{"formula": "caesium uranate", "sg": "Cmmm", "xc": "HSE06 hybrid DFT", "calculated minimum direct band gap [eV]": 3.96}